Simulation summary

* tetragonal intermetallic ZrTa2Fe3 (P4/mmm, tetragonal), (101) slab, film thickness 11.6 Å: EAM (force field) surface energy 2.70 J m-2
* tetragonal niobium sulfide (Nb5S4) (I4/m, tetragonal), (101) slab, film thickness 12.5 Å: AM05 near-Fermi-level density of states (DOS, window half-width ≈ 0.2 eV) 0.593 states/eV per atom